Simulation summary

HSEsol gives the (100) facet of CaLa2ThN4 (space group I4/mmm) (slab thickness = 5.1 Å) an E_vac − E_CBM of 1.3 eV. M06-HF predicts that Bi2Si2O7 (space group C2/m) has a calculated maximum bandgap in the neighbourhood of the Fermi energy of 9.957 eV and a calculated electronic gap between occupied and empty levels of 9.957 eV. TM predicts that LiO8 (space group P-1) (remark: doubtful: a missing or small moment may come from starting with too little spin, or none) has a density of states N(E) averaged over approximately E_F ± 0.4 eV of 0.324 states/eV per atom. r2SCAN+SOC predicts that the (11-20) surface of Ta3AsP2 (space group P-6m2) (5.0 Å film) (remark: doubtful: it includes the strain energy of another functional's geometry) has a surface energy of 2.3 J m⁻². GGA-PBEsol gives a neutral Cu-on-Mo antisite (next to 9 Al and 3 Cu) in Mo2CuAl9 (space group P312) (36-atom cell, from the pure elements) a ΔE_f of 0.0 eV.